Simulation summary

## HfWO5 (space group Pmn21), -1.5% uniaxial strain along [001]
HSE06@PBE results
computed minimum vertical band gap: 2.502 eV

## Mn₂AlC₂ (space group No. 65)
DFT-PBEsol results
total magnetic moment per atom: 0.1 μB/atom

## rocksalt vanadium monohydride
DFT-r2SCAN results
DOS within ~0.2 eV of E_F: 0.766 states/eV per atom
average electron speed at the Fermi level: 2.865 10⁵ m/s

## WMoSTe₃ (space group No. 44)
rev-vdW-DF2 results
effective mass of electrons: 0.59 m_0